Simulation summary

Task: estimate the DFT (LDA) result for Y₂STe₂ in #38.
Answer: modulus of rigidity (Hill average) 16.59 GPa, Hill-averaged Young's modulus 45.21 GPa, Hill-averaged Poisson ratio 0.363, speed of sound (longitudinal, polycrystalline) 3.992 km s⁻¹, transverse acoustic velocity vT in polycrystalline form 1.853 km s⁻¹ and Debye temperature from elastic constants 195.7 K

Q: What does DFT-PBEsol give for KRbCu₂Cl₃Br₃ in #8?
A: The DOS near EF (about ±0.4 eV) is 0.512 states/eV per atom, the spin polarisation near the Fermi level is -12.89 % and the largest atomic spin magnetic moment is 0.372 μB.

Task: estimate the DFT (LDA) result for a neutral Ca vacancy defect (Vac_Ca) in CaHfO₂F₂ in #160 (simulation box of 24 atoms).
Answer: computed ε(lowest unoccupied) − ε(highest occupied) 0.000 eV

Task: estimate the DFT (LDA) result for ordered Hf₀.₆Zr₀.₄N in #12.
Answer: DOS near EF (about ±0.4 eV) 0.319 states/eV per atom

Q: What does DFT-PBEsol give for the (100) surface of PtNiSi2 in Pmn21 (3.5 Å film)?
A: The DOS near EF (about ±0.2 eV) is 0.725 states/eV per atom.

Task: estimate the TPSS result for a sheet of Si3H (with Cl for the outermost H).
Answer: valence band maximum below the vacuum level 5.6 eV

Q: What does MACE-MPA-0 (machine-learned potential) give for NaLiTi₂O₄ in #12?
A: The bulk modulus B is 132 GPa.

Task: estimate the optB88-vdW result for the (001) surface of ZrGeO4 in I41/a (10.5 Å film).
Answer: E_vac − E_CBM 3.8 eV

Q: What does rev-vdW-DF2 give for a neutral W vacancy defect (Vac_W) (site 1 of 2) in W₂MoReS₈ in #25 (24-atom host supercell, chemical potentials taken from the elemental phases) (remark: doubtful: it includes the strain energy of another functional's geometry)?
A: The defect formation energy is 5.8 eV.

Q: What does DFT-HSE06 give for ordered Cd₀.₅Zn₀.₅Te(1 1 0) surface in #122 (4.4 Å thick)?
A: The valence band maximum below the vacuum level is 5.9 eV.

Task: estimate the PBE+D3(BJ) result for BiSbSeTe₂ in #12.
Answer: average interlayer spacing 9.847 angstrom

Task: estimate the rev-vdW-DF2 result for a neutral Au-on-Ga antisite (Au_Ga) in AuGaAl in #119 (+4.5% biaxial strain in the (001) plane, 24-atom supercell).
Answer: DOS near EF (about ±0.4 eV) 0.323 states/eV per atom